compound	symmetry	case	method	remark	result
F on O's site in amorphous In-Ga-Zn oxide (In:Ga:Zn = 3:2:1)	-	at an O site originally bonded to Ga at 1.87 Å, Zn at 2.04 Å, Zn at 2.09 Å, In at 2.10 Å	hybrid DFT (HSE06)	a learned potential made the glass; not checked against measurements; one site in one model	E_CBM - E(−1/+1) -0.98 eV
tetragonal ZrO₂ (P42/nmc) with cation sites 6.25% occupied by Si and O sites 3.12% vacant, uncompensated	-	0 GPa, Zr₃₀Si₂O₆₂ quasirandom supercell, single configuration	r2SCAN+rVV10	this method missed its lab check	mean strain-clamped static permittivity, electronic plus ionic 39.2; lowest principal static κ at fixed strain 24.1; ε2^S (static, ε1^S ≤ ε2^S ≤ ε3^S, principal values) 42.6; maximum principal static dielectric constant, strain-clamped 50.8
a-InGaZnO (In:Ga:Zn = 1:3:2)	-	In atom (with a share of the trapped electrons; neighbours O at 2.14 and 2.43 Å; nearest metal Ga at 3.01 Å; 2.57 Å from the defect) at interstitial H (charge -1; as a hydroxyl; nearest metals Ga at 2.4 Å, Ga at 2.4 Å, In at 2.6 Å, In at 2.6 Å and Ga at 3.0 Å)	LAK ΔSCF on r2SCAN geometries	not checked against measurements; a learned potential made the glass; it may ionize in a larger cell; metals trap two of the electrons, and in HSE06 such forms are almost never as stable as charge +1; without the cell's charged background, about 0.2 eV higher per unit of positive charge	indium 3d core-level binding energy minus its mean value in the film without defects -0.53 eV
outward migration of fluorine at Ru(0001)	-	1.7 F atoms/nm², from its most stable site 2.15 to 4.3 Å deep to that on the surface	r2SCAN+rVV10 on rescaled rev-vdW-DF2 geometries	not checked against measurements	Ea (overall, without ZPE) 1.45 eV
monoclinic hafnium(IV) oxide	-	substitutional Sc on the Hf site	r2SCAN with HSE06 band edges	this method missed its lab check	most positive thermodynamically stable charge state 1 e; lowest charge state that is stable -1 e
(101)-oriented α-cristobalite SiO₂ with a single-silanol surface concentration of 4.9 × 10¹⁴ cm⁻²	-	Zr atom (in C6H20HfN3O3Zr; bonded to 3 O, and to 2 O of the surface) of the adsorbed product of the step Zr-O-H* + Hf(NMe2)4 → Zr-O-Hf(NMe2)3* + HNMe2 (earlier: ZrCl4 binds at O-H and loses Cl as HCl, then H2O replaces the grafted group's Cl with OH, releasing HCl (three times)), 0.61 nm⁻² coverage	PBEsol ΔSCF on r2SCAN+rVV10 geometries	its lab check passed, but had no case like this; its calibration, in a metal, may not carry over; the product may have lower forms; less sure, as electrons probably drifted into a level that the hole pulls down; less sure for a transition metal in a compound	EB(Zr 3d5/2) (adsorbate-free surface E_vac = 0, calibrated to one experimental line) 187.39 eV
reaction Mo(PhMe)2(g) + 14 HCOOH(g) → Mo(s) + 28 CO(g) + 22 H2(g)	-	-	rev-vdW-DF2	this method missed its lab check, putting depositions too far uphill	reaction energy (electronic) 34.38 eV; ΔG at 200 °C with each gas at 1 bar 5.23 eV; ΔG at 300 °C with each gas at 1 bar 0.35 eV; ΔG at 400 °C with each gas at 1 bar -4.55 eV
aqueous equilibrium [ZrF6]²⁻ + F⁻ ⇌ [ZrF7]³⁻	-	-	PBE0-D3(BJ)/SMD//B3LYP-D4 with 12 explicit outer waters	the same calculation in ωB97M-V/SMD missed its lab check; the method's mean absolute error on like measurements is 2.2 log units	base-10 logarithm of the binding constant K at 25 °C -6.7
bare W(110) slab	-	reaction [CH2O]* + HfCp(NMe2)3 → NMe2* + [CH2O]Hf(C5H5)(NMe2)2* (HfCp(NMe2)3 = (cyclopentadienyl)tris(dimethylamido)hafnium) at a full inhibitor layer of trimethoxy(propyl)silane (bound by Si(nPr)(OMe)3 → SiC5H13O2* + CH2O* + ½ H2; 2.0 per nm²), A = 1.48 nm², P = 10 Pa	transition-state theory on optB88-vdW//r2SCAN+rVV10	not checked against measurements; from a constrained structure, not a true saddle; with estimated vibrations	log10(k/s⁻¹) from the adsorbed state at 250 °C -20.1
hydroxylated α-Al2O3(0001), with 15.3 bridging OH per nm²	-	band of the antisymmetric C-H stretch of CH3 bonded to C (4 modes per cell) at the reacting site after the step O-H* + Hf(MeCp)2Me(OMe) → O-Hf(MeCp)2(OMe)* + CH4, 1.4 nm² cell	DFT (PBEsol)	not checked against measurements; the product may have lower forms; rough, from few k-points	IR intensity per cell summed over both in-plane directions 45 km/mol
Si(nPr)Cl3 adsorbed on bare Cu(111)	-	coverage 1.14 per nm², reacted: split into SiC3H7Cl2 (on Cu) and Cl (on Cu), 1 Si-Cl bond opened	r2SCAN+rVV10	this method missed its lab check; other products may be lower	reactive chemisorption energy, gas-phase reference (negative = exothermic) -1.55 eV
bond cleavage in MoO₂(NH₂)* yielding MoO₂(NH)* and H* on the Mo/N-terminated (001) facet of β-phase Mo₂N	-	-	harmonic transition-state theory on RPBE//rev-vdW-DF2	-	log10 of the forward rate constant in s⁻¹ at 200 °C 1.1; log10 of the forward rate constant in s⁻¹ at 300 °C 3.3; log10 of the forward rate constant in s⁻¹ at 400 °C 4.9; log10 of the reverse rate constant in s⁻¹ at 300 °C, per site at unit coverages 3.1
Ir(111), with a quarter layer of O in fcc hollows (2×2)	-	C atom (bonded to 2 O and C) of intact adsorbed acetic acid, coverage 0.98 per nm²	r2SCAN+rVV10	at best metastable, as a reacted form is lower	min. C-O bond distance 1.24 Å; longest C–O bond length 1.30 Å; bond length d(C-C) 1.49 Å; height relative to the topmost heavy atom of the surface before adsorption 2.0 Å
sinoite (disilicon dinitride oxide)	-	substitutional Ni on the Si site, most favourable atomic arrangement for each defect charge	hybrid DFT (HSE06)	the supercell may bias an open shell's anisotropy; not checked against measurements	rate of change of the formation energy with equibiaxial tensile strain in (001), charge -1, Fermi level at the top of the valence band -151 meV/%; first derivative of the defect formation energy with respect to tensile strain, [100] uniaxial stress, q = -1, Fermi level pinned at the top of the valence band -86 meV/%
indium gallium zinc oxide (InGaZnO₄)	P2/m	substitutional Co on the Ga site, Ga and Zn ordered in rows, charge +1, spin 3/2, about Cs symmetry, nucleus: Co with 5 O at 1.84 to 1.96 Å, part of the defect and with the most spin	DD-PBE0 on HSE06 geometries	not checked against measurements; the ground state is unsure; the sign means little, as η is near 1	CQ(⁵⁹Co) 133 MHz
gaseous tetrakis(dimethylamido)titanium (Ti(NMe2)4)	-	N atom (bonded to 2 C and Ti; one of 4 alike), isolated molecule	r2SCAN on r2SCAN+rVV10 geometries	-	ground-state Bader charge of N -1.27 e; final-state partial charge on N from Bader analysis, including the charge of the core hole -1.19 e